Computed values

crystal; symmetry; system; functional; remark; result
P4Pr3Rb3S16; P-1, no. 2; hydrogen interstitial defect; r²SCAN+rVV10 with HSE06 band edges; 4f levels left out; "transition level above valence band (+1/-1) 1.98 eV; transition level below conduction band (+1/-1) 1.29 eV"
B2Yb (0001); P6/mmm, no. 191; terminated by 2 B, with Yb beneath and, on the other side, Yb-terminated, with 2 B beneath; r2SCAN; -; "mean surface energy 2.77 J/m²; mean tensile surface stress averaged over directions 1.8 N/m"